Calculated properties

r2SCAN+rVV10 gives Rh2CoRu5Ni4 (space group No. 8) (remark: doubtful: it includes the strain energy of another functional's geometry) an energy relative to the composition-weighted average of RhCo3Ni2 and RhRu3Ni2 in their Amm2 forms of 19.66 meV per atom.
r2SCAN meta-GGA gives Rh2Co5RuNi4 (space group No. 8) (remark: doubtful: the reference from which the result counts may be unsound) an energy relative to the composition-weighted average of RhCo3Ni2 and RhRu3Ni2 in their Amm2 forms of 9.109 meV per atom.